Simulation summary

InAu₂Sb(112̄0) (P6̄m2), slab thickness = 6.5 Å by r2SCAN → vacuum work function 4.6 eV
YC3O6H3 (R3m), N substituting for O (2-fold site), 1 in 12 by HSE12 → computed largest energy gap near the Fermi level 3.988 eV, computed HOMO-LUMO gap 3.988 eV, total spin moment per cell 1 Bohr magnetons, largest on-site spin moment 0.444 Bohr magnetons
Sn₂Ge₃ (C2/m), B substituting for Ge (site 2 of 3), 1-in-18 replacement by r2SCAN → ΔE_sub 1.6 eV
low-pressure magnesium boron nitride, Cr substituting for Mg (4-fold site), 1-in-18 replacement by r2SCAN → a 3.529 Å, length of lattice vector c 15.98 Å, average distance from the impurity site to the 4 nearest atoms 2.129 Å, relative change in volume per atom -0.070 %
MgPt₃ (Pm3̄m) by r2SCAN+SOC → electronic DOS in a window of about ±0.4 eV centered on the Fermi energy 0.734 states/eV per atom
Ca₂MgTeS₂ (Immm) by HSE06 → heat of formation -1.8 eV per atom
La2Rh3CuGa4 (P-4m2) by PBEsol → electronic DOS in a window of about ±0.4 eV centered on the Fermi energy 0.699 states/eV per atom
Ba₂V₃O₉ (P2₁) by OFR2 → computed largest energy gap near the Fermi level 1.430 eV, computed HOMO-LUMO gap 0.560 eV
NbRu₃Ni₂Al₄(010) (Amm2), slab thickness = 6.3 Å by HSE06 → electronic DOS in a window of about ±0.2 eV centered on the Fermi energy 0.467 states/eV per atom
tetragonal WO3 (P4/ncc) by HSE06 → computed largest energy gap near the Fermi level 2.005 eV, computed HOMO-LUMO gap 2.005 eV [experiment: WO3 (phase not stated): band gap 2.8 eV (orthorhombic)]
WMoSe₄ (P6̄m2), Ga substituting for W, 1-in-4 replacement by HISS → computed HOMO-LUMO gap 0.286 eV, largest on-site spin moment 0.585 Bohr magnetons
GaAl2As3 (P63mc), (10-10) surface, 10.4 Å film by EV93 → ionization potential (IP) 4.9 eV
B₃NPAs (Cm) by PBEsol → heat of formation -0.1 eV per atom
YRuPdSi₂ (I4̄m2), neutral H interstitial, 25-atom simulation cell by HSE06 → electronic DOS in a window of about ±0.4 eV centered on the Fermi energy 0.298 states/eV per atom
Ti2Ir2Co2GaAl (P-4m2), Mg substituting for Ti (site 1 of 2), 1 in 8 by PBEsol → ΔE_sub 1.1 eV
InGa₅AlP₇ (Imm2), neutral Ga-site vacancy (site 3 of 5), 28-atom simulation cell by PBEsol → computed largest energy gap near the Fermi level 0.836 eV, computed HOMO-LUMO gap 0.000 eV
SrBi₂Al₂O₇ (R32), neutral Bi-site vacancy, 48-atom simulation cell by r2SCAN (remark: doubtful) → computed largest energy gap near the Fermi level 2.461 eV
Ta2RuCoSi2 (R-3m), neutral Ru interstitial, 24-atom cell, from the pure elements by PBEsol → energy of formation -2.0 eV
CoPtCu₂ (P4mm) by MACE-MPA-0 (machine-learned potential) → elastic constant C44 102.9 GPa, Poisson's ratio νH in the Hill approximation 0.308, polycrystalline longitudinal sound velocity 4.599 km/s, transverse sound velocity vt of the polycrystalline aggregate 2.422 km/s, Debye temperature ΘD from the average sound velocity 344.3 K
WNi₉Sn₂ (P4/mmm), Zn substituting for Sn, 1-in-8 replacement by PET-MAD-S 1.6 (machine-learned potential) → ΔE_sub -0.1 eV
Zr₂PdNiGe₄ (Pm), Si substituting for Ge (next to 3 Ge, 2 Ni, 2 Pd and 2 Zr), 1-in-16 replacement by LDA → electronic DOS in a window of about ±0.4 eV centered on the Fermi energy 0.391 states/eV per atom
Pt₄Cu (I4/m) by r2SCAN → bulk modulus B 249 GPa
Ti₂Ge (I4/mcm) by LDA → electronic DOS in a window of about ±0.2 eV centered on the Fermi energy 0.549 states/eV per atom
WRh₄Pt₄(001) (I4/mmm), slab thickness = 7.8 Å by LDA (remark: doubtful: it includes the strain energy of another functional's geometry) → specific surface energy 3.2 J/m2